First-principles data

oxygen interstitial (O_i) in a-In-Ga-Zn-O with In:Ga:Zn = 3:1:1, average over sites by HSE06 (relaxed in HSE06) (remark: a learned potential made the glass; not checked against measurements, and a related check on crystals missed) => effective correlation energy U -0.82 eV
N_O in amorphous In-Ga-Zn-O (In:Ga:Zn = 1:1:4), site: O, original bonds: O–Ga 1.85 Å, O–Ga 1.85 Å, O–Zn 1.92 Å by DD-PBE0 (remark: a learned potential made the glass; not checked against measurements, and a related check on crystals missed; a single hole may be bound too weakly; one site in one model) => effective correlation energy U 0.25 eV
oxygen interstitial (O_i) in a-In-Ga-Zn-O with In:Ga:Zn = 2:3:1, site of a peroxide dumbbell at defect charge 0, one O lying 2.13 and 2.19 Å from two In atoms, its partner 2.00 Å from Ga and 2.01 Å from Zn by HSE06 (relaxed in HSE06) (remark: a learned potential made the glass; not checked against measurements, and a related check on crystals missed; one site in one model) => effective correlation energy U -1.50 eV
interstitial H near the interface of SiO2 on Si(001) under 1.5% biaxial compression, 8.3 Å into Si, measured from interface 1, 2 Si bonds (q = +1), 1 Si bonds (q = -1) by TASK (remark: one site in one model; the same calculation in HSE06 missed its lab check) => effective U for charge state 0 -0.13 eV